Simulation summary

At the r2SCAN+rVV10 level, massicot (plumbous oxide) (+1% biaxial strain in the (100) plane, other dimensions held) shows a mean NN distance of 2.225 Å, a minimum distance from O to its nearest neighbors of 2.225 Å and a longest O bond length in the first coordination shell of 2.483 Å.

According to DFT (r2SCAN), Nb2Hf2N3 (Imm2, no. 44) (on the lattice of Hf2W2N3) has a mean NN distance of 2.149 Å and a mean first-shell distance ⟨R⟩ for the Nb site of 2.189 Å.

At the DFT (r2SCAN) level, Y2Ag2Ga (Cmmm) (on the lattice of Y2Cu2Ga) shows a mean NN distance of 2.710 Å and a mean distance d_avg of the 9 nearest atoms from the Ag site of 2.863 Å.

According to DFT (PBEsol), GaYN2 (P3m1, no. 156) (on the lattice of YAlN2) has a mean NN distance of 1.998 Å and a mean distance d_avg of the 4 nearest atoms from the Ga site of 2.019 Å.

According to DFT (r2SCAN), GaNiRuSi (Pmmm, no. 47) (on the lattice of RuNiGaAl) has a mean NN distance of 2.537 Å and a mean distance d_avg of the 8 nearest atoms from the Si site of 2.541 Å.

At the hybrid DFT (HSE06) level, Ga2CaP2O7 (R32, no. 155) (on the lattice of CaGa2As2O7) shows a mean NN distance of 1.740 Å and a mean distance d_avg of the 3 nearest atoms from the P site of 1.642 Å.

According to DFT (r2SCAN), ZrTa2N3 (P63/mmc, no. 194) (on the lattice of Ta2NbN3) has a mean NN distance of 2.202 Å and a mean distance d_avg of the 6 nearest atoms from the Zr site of 2.305 Å.

At the r2SCAN+D3(BJ) level, ordered SnSSe0.5Te0.5 (P3m1, no. 156) (+1% uniaxial strain along [1-100], other dimensions held) shows a mean NN distance of 2.678 Å, a minimum distance from Sn to its nearest neighbors of 2.615 Å and a longest Sn bond length in the first coordination shell of 2.895 Å.

According to DFT (r2SCAN), MgRbSbCl6 (P312, no. 149) (on the lattice of RbMgSbBr6) has a mean NN distance of 2.712 Å and a mean distance d_avg of the 2 nearest atoms from the Cl site of 2.649 Å.

At the DFT (r2SCAN) level, NiAs-type SnIr (+1.5% biaxial strain in the (11-20) plane, other dimensions held) shows a mean NN distance of 2.725 Å, a minimum distance from Ir to its nearest neighbors of 2.725 Å and a longest Ir bond length in the first coordination shell of 2.857 Å.

According to DFT (r2SCAN), V3Ag (Cmmm) (on the lattice of Mo3Ag) has a mean NN distance of 2.630 Å and a mean first-shell distance ⟨R⟩ for the V site of 2.875 Å.

At the DFT (r2SCAN) level, Ag3Si2 (R-3m, no. 166) (on the lattice of Cu3Si2) shows a mean NN distance of 2.452 Å and a mean distance d_avg of the 12 nearest atoms from the Ag site of 2.601 Å.